Cs2KRuCl6 (space group Fm-3m) / r2SCAN+rVV10 / number of 3p electrons per chlorine atom in filled states: 5.6 / chlorine 3p band centre (filled states only, valence band top at zero): -3.12 eV
CaInTaO5 (space group C2/c) / r²SCAN / number of 2p electrons per oxygen atom in filled states: 5.0 / oxygen 2p band centre (filled states only, valence band top at zero): -2.07 eV
tetragonal CaLa₃Ag₄ (space group P4/mmm, no. 123) / r²SCAN / number of 5d electrons per lanthanum atom in filled states: 2.4 / band center ε_5d − EF of occupied La states: -1.68 eV / number of 4f electrons per lanthanum atom in filled states: 0.1 / band center ε_4f − EF of occupied La states: -1.58 eV / number of 4d electrons per silver atom in filled states: 9.8 / band center ε_4d − EF of occupied Ag states: -5.03 eV
tetragonal CaEuPb₂ (space group P4/mmm, no. 123) / r²SCAN / number of 5d electrons per europium atom in filled states: 1.7 / band center ε_5d − EF of occupied Eu states: -2.77 eV / number of 4f electrons per europium atom in filled states: 6.9 / band center ε_4f − EF of occupied Eu states: -0.57 eV / number of 6s electrons per lead atom in filled states: 1.6 / band center ε_6s − EF of occupied Pb states: -8.58 eV
orthorhombic LaFe₂Ga₃ (space group Cmcm, no. 63) / r²SCAN / number of 4s electrons per gallium atom in filled states: 1.1 / band center ε_4s − EF of occupied Ga states: -6.92 eV / number of 4p electrons per gallium atom in filled states: 2.3 / band center ε_4p − EF of occupied Ga states: -3.18 eV
La3Pd2Pt2Ge4 (space group Immm) / r²SCAN / number of 5d electrons per lanthanum atom in filled states: 2.0 / band center ε_5d − EF of occupied La states: -2.52 eV / number of 4f electrons per lanthanum atom in filled states: 0.2 / band center ε_4f − EF of occupied La states: -1.91 eV / number of 4d electrons per palladium atom in filled states: 9.2 / band center ε_4d − EF of occupied Pd states: -3.50 eV
orthorhombic Rb₃AuSi₄ (space group Pmmn, no. 59) / r²SCAN / number of 4p electrons per rubidium atom in filled states: 6.0 / rubidium 4p band centre (filled states only, valence band top at zero): -12.18 eV / number of 5d electrons per gold atom in filled states: 9.6 / gold 5d band centre (filled states only, valence band top at zero): -4.54 eV / number of 3p electrons per silicon atom in filled states: 3.0 / silicon 3p band centre (filled states only, valence band top at zero): -2.37 eV
orthorhombic BaCa₂Zn₄ (space group Immm, no. 71) / r²SCAN / number of 5p electrons per barium atom in filled states: 6.0 / band center ε_5p − EF of occupied Ba states: -13.83 eV / number of 3d electrons per zinc atom in filled states: 10 / band center ε_3d − EF of occupied Zn states: -7.39 eV
tetragonal BaCuSF (barium copper sulfide fluoride) (space group P4/nmm, no. 129) / r²SCAN / number of 2p electrons per fluorine atom in filled states: 5.6 / fluorine 2p band centre (filled states only, valence band top at zero): -5.51 eV
monoclinic Zr₂Mo₄Ga₃C₃ (space group C2/c, no. 15) / r²SCAN / number of 4p electrons per gallium atom in filled states: 2.3 / band center ε_4p − EF of occupied Ga states: -3.57 eV / number of 2p electrons per carbon atom in filled states: 3.1 / band center ε_2p − EF of occupied C states: -5.01 eV
tetragonal Pd₁₂AuIn₃ (space group P4/mmm, no. 123) / r²SCAN / number of 4d electrons per palladium atom in filled states: 9.4 / band center ε_4d − EF of occupied Pd states: -2.46 eV / number of 5d electrons per gold atom in filled states: 9.7 / band center ε_5d − EF of occupied Au states: -4.22 eV / number of 5s electrons per indium atom in filled states: 1.1 / band center ε_5s − EF of occupied In states: -6.16 eV
monoclinic K₂LiBS₃ (space group C2, no. 5) / r²SCAN / number of 3p electrons per potassium atom in filled states: 6.0 / potassium 3p band centre (filled states only, valence band top at zero): -13.21 eV / number of 2p electrons per boron atom in filled states: 2.3 / number of 3p electrons per sulfur atom in filled states: 4.9 / sulfur 3p band centre (filled states only, valence band top at zero): -1.77 eV
hexagonal CePd₂In (space group P6₃/mmc, no. 194) / r²SCAN / number of 5d electrons per cerium atom in filled states: 2.1 / band center ε_5d − EF of occupied Ce states: -2.46 eV / number of 4f electrons per cerium atom in filled states: 1.1 / band center ε_4f − EF of occupied Ce states: -0.34 eV / number of 4d electrons per palladium atom in filled states: 9.3 / band center ε_4d − EF of occupied Pd states: -3.19 eV
tetragonal PbZr₃O₈ (space group I4̄2m, no. 121) / r²SCAN / number of 2p electrons per oxygen atom in filled states: 4.9 / oxygen 2p band centre (filled states only, valence band top at zero): -2.00 eV
tetragonal InHfIrO₆ (space group P4₂nm, no. 102) / r²SCAN / number of 5d electrons per iridium atom in filled states: 6.3 / iridium 5d band centre (filled states only, valence band top at zero): -4.04 eV / number of 2p electrons per oxygen atom in filled states: 4.9 / oxygen 2p band centre (filled states only, valence band top at zero): -3.48 eV
tetragonal YSnGe₂ (space group P4/mmm, no. 123) / r²SCAN / number of 4s electrons per germanium atom in filled states: 1.6 / band center ε_4s − EF of occupied Ge states: -8.08 eV / number of 4p electrons per germanium atom in filled states: 2.6 / band center ε_4p − EF of occupied Ge states: -3.11 eV
monoclinic Au₈Zn₂Si (space group Cm, no. 8) / r²SCAN / number of 5d electrons per gold atom in filled states: 9.7 / band center ε_5d − EF of occupied Au states: -4.87 eV / number of 3d electrons per zinc atom in filled states: 10 / band center ε_3d − EF of occupied Zn states: -7.72 eV / number of 3p electrons per silicon atom in filled states: 3.3 / band center ε_3p − EF of occupied Si states: -4.93 eV
orthorhombic RbBaMnO₄ (space group Pnma, no. 62) / r2SCAN+U / number of 2p electrons per oxygen atom in filled states: 5.0 / oxygen 2p band centre (filled states only, valence band top at zero): -2.91 eV
orthorhombic Y₁₂Cu₅Al (space group Immm, no. 71) / r²SCAN / number of 4d electrons per yttrium atom in filled states: 2.1 / band center ε_4d − EF of occupied Y states: -1.36 eV / number of 3d electrons per copper atom in filled states: 9.7 / band center ε_3d − EF of occupied Cu states: -3.39 eV / number of 3p electrons per aluminum atom in filled states: 2.7 / band center ε_3p − EF of occupied Al states: -1.50 eV
triclinic Cs₄Al₂S₅ (space group P1̄, no. 2) / r2SCAN+rVV10 / number of 5p electrons per cesium atom in filled states: 5.9 / cesium 5p band centre (filled states only, valence band top at zero): -7.87 eV / number of 3p electrons per aluminum atom in filled states: 1.7 / number of 3p electrons per sulfur atom in filled states: 5.0 / sulfur 3p band centre (filled states only, valence band top at zero): -1.50 eV
C12H14CoN4O6 (space group P-1) / r2SCAN+rVV10 / number of 2p electrons per nitrogen atom in filled states: 3.3 / nitrogen 2p band centre (filled states only, valence band top at zero): -5.01 eV / number of 1s electrons per hydrogen atom in filled states: 0.6 / hydrogen 1s band centre (filled states only, valence band top at zero): -6.59 eV
trigonal Sb₃Te₂S (space group P3̄m1, no. 164) / r2SCAN+rVV10 / number of 5p electrons per tellurium atom in filled states: 4.2 / band center ε_5p − EF of occupied Te states: -3.23 eV / number of 3p electrons per sulfur atom in filled states: 4.6 / band center ε_3p − EF of occupied S states: -3.77 eV
monoclinic Tl₃CeSb₂Te₆ (space group C2/m, no. 12) / r2SCAN+rVV10 / number of 5s electrons per antimony atom in filled states: 1.9 / antimony 5s band centre (filled states only, valence band top at zero): -8.93 eV / number of 5p electrons per antimony atom in filled states: 2.6 / number of 5s electrons per tellurium atom in filled states: 1.8 / tellurium 5s band centre (filled states only, valence band top at zero): -11.01 eV / number of 5p electrons per tellurium atom in filled states: 4.4
La2Mg16Zn (space group R3m) / r²SCAN / number of 5d electrons per lanthanum atom in filled states: 3.1 / band center ε_5d − EF of occupied La states: -1.19 eV / number of 4f electrons per lanthanum atom in filled states: 0.1 / band center ε_4f − EF of occupied La states: -0.81 eV / number of 3d electrons per zinc atom in filled states: 10 / band center ε_3d − EF of occupied Zn states: -7.09 eV